We ran PBEsol on a Ge atom occupying a Cu lattice site (Ge_Cu) in 3R delafossite YCuO₂ (1 in 7) and found that its total magnetic moment per cell is 1 μB. We ran vdW-DF-cx on a Lu atom occupying a Pb lattice site (Lu_Pb) in α-lead dioxide (Pbcn) (1 in 16) (remark: doubtful: differences from other cells or methods may come from unequal k-meshes, smearings or other settings) and found that its total magnetic moment per cell is 0.173 μB and its highest spin magnetic moment among all atomic sites is 0.035 μB. We ran r2SCAN on a Na atom occupying a Hf lattice site (Na_Hf) in tetragonal strontium hafnate (25% Na) and found that its total magnetic moment per cell is 3.003 μB and its highest spin magnetic moment among all atomic sites is 0.470 μB. When Cl substituting for O (site 6 of 7) in La3TaO7 (P-1) (1 in 28) is calculated with r2SCAN, the total magnetic moment per cell is 1 μB and the highest spin magnetic moment among all atomic sites is 0.309 μB. We ran LDA on a Hg atom occupying a Ga lattice site (Hg_Ga) (site 1 of 2) in monoclinic gallium(III) sulfide (1 in 16) (remark: doubtful: the moment doesn't fit the electron count, so bands are partly filled on this k-mesh) and found that its total magnetic moment per cell is 0.840 μB and its highest spin magnetic moment among all atomic sites is 0.361 μB. We ran r2SCAN on a neutral vacancy on the Ge sublattice (V_Ge) (site 2 of 2) in YGe₂TaO₈ (I4̄) (24-atom cell) and found that its total magnetic moment per cell is 4 μB and its highest spin magnetic moment among all atomic sites is 0.679 μB. We ran r2SCAN on a Mg atom occupying a vanadium lattice site (Mg_V) in zinc metavanadate (C2) (1 in 8) and found that its total magnetic moment per cell is 1.001 μB and its highest spin magnetic moment among all atomic sites is 0.698 μB. When a neutral vacancy on the In sublattice (V_In) in ordered In₀.₂Al₀.₈N (Imm2) (50-atom cell) is calculated with r2SCAN+D4, the total magnetic moment per cell is 3 μB and the highest spin magnetic moment among all atomic sites is 0.621 μB.